hybrid DFT (HSE06) predicts that a (1 1 0)-oriented surface of MgCu₂In in No. 225 (t_film = 6.6 Å) (remark: doubtful: it includes the strain energy of another functional's geometry) has a specific surface energy of 0.94 J/m2. HISS predicts that a (1 0 0)-oriented surface of Ti₂Te₃ in No. 12 (t_film = 12.0 Å) (remark: doubtful: it includes the strain energy of another functional's geometry) has a specific surface energy of 0.02 J/m2. r2SCAN+D3(BJ) gives a (1 1 0)-oriented surface of SrCaAg in No. 12 (t_film = 12.1 Å) a specific surface energy of 0.73 J/m2. PET-MAD-S 1.6 (machine-learned potential) predicts that a (1 0 0)-oriented surface of AuSn₅P₄ in No. 139 (t_film = 5.9 Å) (remark: doubtful: the cells may differ in a second way, such as a distortion that only some of them made, so their differences needn't come from the stated change) has a specific surface energy of 0.70 J/m2. DFT-PBEsol predicts that a (0 1 0)-oriented surface of TiSiGe in No. 43 (t_film = 10.8 Å) has a specific surface energy of 1.94 J/m2. vdW-DF3-opt1 gives a (1 0 1)-oriented surface of Ni₂AuSn in No. 139 (t_film = 13.2 Å) (remark: doubtful: it includes the strain energy of another functional's geometry) a specific surface energy of 1.27 J/m2. MACE-MPA-0 (machine-learned potential) predicts that the (0001) surface of Ca2IrZn6 in P-3m1 (17.9 Å film) has a specific surface energy of 0.77 J/m2. r2SCAN+rVV10 gives a (10-10)-oriented surface of HfCoAl in No. 189 (t_film = 11.8 Å) a specific surface energy of 2.65 J/m2. EAM (force field) predicts that a (11-20)-oriented surface of PtPd₂Au in No. 12 (t_film = 4.2 Å) has a specific surface energy of 1.88 J/m2. hybrid DFT (HSE06) gives a (1 1 0)-oriented surface of MgZrPdCu in No. 216 (t_film = 13.6 Å) (remark: doubtful: it includes the strain energy of another functional's geometry) a specific surface energy of 1.43 J/m2. DFT (LDA) gives a (0 1 0)-oriented surface of GaAl₄PAs₄ in No. 44 (t_film = 10.0 Å) (remark: doubtful: it includes the strain energy of another functional's geometry) a specific surface energy of 0.92 J/m2. DFT (r2SCAN) gives a (10-11)-oriented surface of CoCu in No. 166 (t_film = 6.4 Å) a specific surface energy of 2.19 J/m2. DFT (r2SCAN) gives a (1 0 0)-oriented surface of CoCuAl in No. 11 (t_film = 15.4 Å) a specific surface energy of 1.89 J/m2. PET-OMat-S (machine-learned potential) gives a (1 1 0)-oriented surface of TiAu₂Cu in No. 123 (t_film = 6.3 Å) a specific surface energy of 1.29 J/m2. DFT-PBEsol gives a (1 0 0)-oriented surface of SrCo₂GeN in No. 63 (t_film = 3.9 Å) a specific surface energy of 1.44 J/m2. hybrid DFT (HSE06) gives a (0 1 0)-oriented surface of La₃Pt₂NiZnSn₂ in No. 38 (t_film = 6.5 Å) (remark: doubtful: it includes the strain energy of another functional's geometry) a specific surface energy of 1.03 J/m2. DFT-PBEsol predicts that a (1 0 0)-oriented surface of CaTiIr₂Ge in No. 119 (t_film = 8.1 Å) has a specific surface energy of 1.53 J/m2. vdW-DF3-opt1 predicts that a (0 1 0)-oriented surface of CaPb₂Te₃ in No. 71 (t_film = 16.0 Å) (remark: doubtful: it includes the strain energy of another functional's geometry) has a specific surface energy of 0.37 J/m2. WC predicts that a (1 1 0)-oriented surface of HfTi₂V₂N₅ in No. 139 (t_film = 8.5 Å) (remark: doubtful: it includes the strain energy of another functional's geometry) has a specific surface energy of 1.46 J/m2. optB88-vdW predicts that a (1 0 0)-oriented surface of Mg₅In₂Ga in No. 139 (t_film = 6.7 Å) (remark: doubtful: it includes the strain energy of another functional's geometry) has a specific surface energy of 0.69 J/m2. PET-OMat-S (machine-learned potential) predicts that a (11-20)-oriented surface of La₂Pt₃NiIn₂ in No. 156 (t_film = 11.4 Å) has a specific surface energy of 0.92 J/m2. DFT (LDA) predicts that a (1 0 0)-oriented surface of Cu₄Al in No. 11 (t_film = 8.4 Å) (remark: doubtful: it includes the strain energy of another functional's geometry) has a specific surface energy of 2.05 J/m2. hybrid DFT (HSE06) gives the (110) surface of HfTi3Si4 in Pmc21 (8.3 Å film) (remark: doubtful: it includes the strain energy of another functional's geometry) a specific surface energy of 2.38 J/m2. MEAM (force field) gives the (100) surface of Fe7Co in I4/mmm (4.0 Å film) a specific surface energy of 2.30 J/m2.